DFT results

Crystal; Case; Theory; Remark; Result
elementary step CCHCHCHCHCC* → CHCHCHC* + CHCC* over Al/Cu-terminated CuAl₂(101) (θ phase); -; rev-vdW-DF2; "not checked against measurements; the surface itself rearranges"; reaction energy at infinite separation of the adsorbed species 0.27 eV
otherwise passivated Si(110):H surface; "reaction AsH2* + H* → AsH* + H2(g) (elimination from an adsorbed fragment; the group's H leaves with the other site's H) at two bonded surface atoms (Ge-AsH2 and Ge-H), 1.25 nm² cell"; rev-vdW-DF2//r²SCAN+rVV10; not checked against measurements; ΔE_rxn,sep at the best site found 1.16 eV
the reaction HfCp2Cl2* → HfCpCl2* + (Cp)* on Si-terminated HfSi(210) (axes b < c < a); -; rev-vdW-DF2; this method puts whole depositions too far uphill; reaction energy at infinite separation of the adsorbed species -0.86 eV
Si₃₀C₁₀O₅₅H₃₀ supercell representing OSG (SiCOH) with 1 terminal methyl per 3 Si; reaction Si-O + H2S → Si-SH + H-O of one molecule with one Si-O bond, mean over 3 typical bonds; r²SCAN on r²SCAN+rVV10 geometries; "the same calculation in r2SCAN+rVV10 missed its lab check on reaction energies; the glass is a bond-switching model; at some sites the attacked bond doesn't fully break"; reaction energy ΔE referenced to the isolated molecule and the bare glass, negative if favorable 1.64 eV
a-Si:H supercell of composition H₁₂Si₁₀₈ (hydrogen atomic fraction 10%); reaction Si-H + H2S → Si-SH + H2 of one molecule with one Si-H bond, at one 1.49 Å bond picked as typical, with the attacked Si bonded to 2 H and 2 Si, and the leaving H to 1 Si; r²SCAN on r²SCAN+rVV10 geometries; "the same calculation in r2SCAN+rVV10 missed its lab check on reaction energies; a learned potential made the glass; some cells of the glass have a lower form"; reaction energy (relative to the gas-phase molecule and pristine glass, by-product in the gas phase, negative if exothermic) -0.28 eV
reaction Ni(CH2CHCH2)(Cp)* → Ni(cyclo[CCHCHCHCH])(CH2CHCH2)* + H* on Al-terminated NiAl(100); -; optB88-vdW//rev-vdW-DF2; "this method puts whole depositions too far uphill; an adsorbate's ring lies on the surface, and has nearly left its metal"; reaction energy at infinite separation of the adsorbed species -0.47 eV
reaction of adsorbed H₂O with adsorbed O to form 2 adsorbed OH on aluminum-terminated Ni₂Al₃(10-11); -; optB88-vdW//rev-vdW-DF2; not checked against measurements; reaction energy at infinite separation of the adsorbed species -0.79 eV
(101)-oriented alpha-cristobalite SiO₂ with a silanol number of 4.9 OH/nm2 (all single silanols); "reaction O-AlMe(OiPr)* + H2O → O-AlMe(OH)* + iPrOH (co-reactant's ligand exchange; following O-H* + AlMe2(OiPr) → O-AlMe(OiPr)* + CH4; the grafted Al is bonded to one O and one OH of the surface), 1.63 nm² cell"; rev-vdW-DF2//r²SCAN+rVV10; not checked against measurements; "reaction energy with reactants and products at infinite separation 0.55 eV; reaction energy ΔE at the best site sampled, with reactants and products at infinite separation 0.16 eV; relative energy of the adsorbed product state before desorption (separated reactants = 0) -0.72 eV; desorption energy of the gas-phase product 1.27 eV"
reaction Ti(cyclo[CCHCHCHCH])* → Ti* + cyclo[CCHCHCHCH]* on Si/Ti-terminated C54-TiSi2(131) (axes a < b < c); -; rev-vdW-DF2; this method puts whole depositions too far uphill; reaction energy at infinite separation of the adsorbed species 0.44 eV
Ta₃N₅ glass; reaction Ta-N + CH3OH → Ta-OCH3 + H-N of one molecule with one Ta-N bond, at one 2.09 Å bond picked as typical, with the attacked Ta bonded to 5 N, and the leaving N to 4 Ta at angles of 97°, 99° and 148° to the bond; r²SCAN on r²SCAN+rVV10 geometries; "the same calculation in r2SCAN+rVV10 missed its lab check on reaction energies; a learned potential made the glass; other bonds change too; the search is unsure in glasses with a metal; the molecule splits at another bond first; the attacked bond doesn't fully break"; reaction energy ΔE referenced to the isolated molecule and the bare glass, negative if favorable 3.10 eV
dissociation of adsorbed H₂ into 2 adsorbed H on Rh(111) precovered with 2.5 N,N'-dimethylacetamidinate per nm²; 1.57 nm² cell, Me-amd: N,N'-dimethylacetamidinate; r²SCAN+rVV10//rev-vdW-DF2; "not checked against measurements; it may split as it lands; the slab's lower magnetic state isn't used"; reaction energy at infinite separation of the adsorbed species -0.71 eV
reaction Si2H6* → 2 SiH3* on Ni/Si-terminated NiSi(111) precovered with 6.9 Cl per nm²; 1.16 nm² cell; optB88-vdW//rev-vdW-DF2; not checked against measurements; reaction energy at infinite separation of the adsorbed species -0.42 eV
clean diamond(100)-(2×1) surface with symmetric dimers; etch step F2(g) → 2 F (each on 1 C) (F2 breaking its F-F bond), 1.01 nm² cell; r²SCAN+rVV10; "not checked against measurements; r2SCAN+rVV10's magnetism here may be an artefact"; reaction energy ΔEr (product relative to isolated reactants) -7.46 eV
organosilicate glass (SiCOH) with CH3/Si = 1 (Si₂₂C₂₂O₃₃H₆₆ model); reaction Si-O + H2S → Si-SH + H-O of one molecule with one Si-O bond, at one 1.61 Å bond picked as typical, with the attacked Si bonded to 3 O and 1 C, and the leaving O to 2 Si at an angle of 149° to the bond; r²SCAN+rVV10; "this method missed its lab check on reaction energies; the glass is a bond-switching model"; reaction energy ΔE referenced to the isolated molecule and the bare glass, negative if favorable 0.96 eV
bond-breaking step RuO(CH₂CHCHCH₂)* → Ru(CH₂CHCHCH₂)* + O* on oxygen-precovered ruthenium (10-15), 8.9 O nm⁻²; 1.35 nm² cell; optB88-vdW//rev-vdW-DF2; "this method puts whole depositions too far uphill; the layer rearranges into a higher form than its reference, and a lower one may exist; the search may have missed a lower arrangement of the layer"; reaction energy at infinite separation of the adsorbed species -0.11 eV
the reaction Al(CH3)Cl* → Al(CH3)* + Cl* on Ni(111); -; r²SCAN+rVV10//rev-vdW-DF2; this method puts whole depositions too far uphill; reaction energy at infinite separation of the adsorbed species -0.28 eV
reaction Ir(EtCp)(chd)* + O* → Ir(chd)* + cyclo[C(CH2CH3)(O)CHCHCHCH]* on Ir(211); chd: 1,3-cyclohexadiene; optB88-vdW//rev-vdW-DF2; "this method puts whole depositions too far uphill; an adsorbate's ring lies on the surface, and has nearly left its metal"; reaction energy at infinite separation of the adsorbed species -0.48 eV
sphalerite-type ZnS(110), clean surface; "etch step *SH + *SH → *S + H2S(g) (H2S forming from SH and a neighbouring SH; once the site has reacted with 2 HCl), 1.22 nm² cell"; rev-vdW-DF2//r²SCAN+rVV10; "not checked against measurements; other bonds change too; the initial surface may have a lower form"; ΔEr for forming the adsorbed products, before they desorb 0.53 eV
silicon (001)-2x1 passivated with hydrogen except at the sites involved; reaction F* + H* → HF(g) (recombinative desorption) at facing atoms of two dimer rows (Si-F and Si-H), 2.36 nm² cell; HSE06-D3(BJ)//r²SCAN+rVV10 with a ωB97M-V cluster correction; not checked against measurements; ΔE to the adsorbed products (before desorption) 3.51 eV
reaction Ti(CH2)(CH3)Cp2* → Ti(CH3)Cp2* + CH2* on Si/Ti-terminated Ti5Si3(0001); -; optB88-vdW//rev-vdW-DF2; "this method puts whole depositions too far uphill; a bond is so stretched that an adsorbate may be little more than its pieces; the program warned about an electronic state; an adsorbate's ring lies on the surface, and has nearly left its metal"; reaction energy at infinite separation of the adsorbed species -1.75 eV
amorphous AlOF; ligand transfer F* + AlH(CH3)2 → H* + AlF(CH3)2, which hands H to a top Al atom (originally bonded to 4 F and 2 O), 1.39 nm² cell; ωB97M-V//r²SCAN+rVV10; "not checked against measurements; one site of one small amorphous model; the ligand ends on another atom; the starting site has a lower form"; "ΔE (separated reactants → separated products) 0.14 eV; product desorption energy 1.76 eV"
bare cubic TaN(100), distorted; etch step HBr(g) → Br (on 1 Ta) + H (on 1 N) (HBr splitting its H-Br bond, starting over Ta and N), 1.54 nm² cell; r²SCAN+rVV10; "not checked against measurements; its electronic state is in doubt; the ideal slab's distortion is peculiar to this cell"; ΔE from the separated reactants to the product -2.41 eV
hydroxylated monoclinic HfO₂(-111), with 2.3 terminal OH and 2.3 bridging OH per nm²; reaction O-H* + GaMe3 → O-GaMe2* + CH4 (first ligand exchange), 1.31 nm² cell; RPBE//r²SCAN+rVV10; "not checked against measurements; other bonds change too"; "reaction energy with reactants and products at infinite separation -0.57 eV; relative energy of the adsorbed product state before desorption (separated reactants = 0) -0.36 eV; desorption energy of the gas-phase product -0.22 eV"
splitting of surface-bound SiH₂I₂ into surface-bound SiH₂I and I on the Co/Si-terminated (100) face of CoSi already carrying 8.5 adsorbed chlorine atoms per square nanometer; 1.17 nm² cell; RPBE//rev-vdW-DF2; "not checked against measurements; the surface itself rearranges; it may split as it lands; the layer rearranges into a higher form than its reference, and a lower one may exist"; reaction energy at infinite separation of the adsorbed species 2.94 eV